[HSE] AgCd2AlTe4 (I-42m), -1.5% equibiaxial strain in (001): computed bandgap energy = 1.84 eV
[LDA] YGaAs2 (P-4m2): computed bandgap energy = 0.00 eV
[GGA-PBEsol] Ge2Sn (I4_1/amd): computed bandgap energy = 0.00 eV
[AM05] SrAg2 (C2/m): computed bandgap energy = 0.00 eV
[HSE] SrZrCo2 (P4/mmm): computed bandgap energy = 0.00 eV
[HSE] GeSiO4 (P2/c): computed bandgap energy = 5.44 eV
[DSH] Li4CuNBrCl (Imm2), -1% equibiaxial strain in (010): computed bandgap energy = 3.77 eV
[HSE] cadmium indium telluride (CdIn2Te4) (I4/m): computed bandgap energy = 1.32 eV; vs experimental value: CdIn2Te4 (I-4): band gap 1.15 eV (293 K, indirect, unpolarized, optical absorption)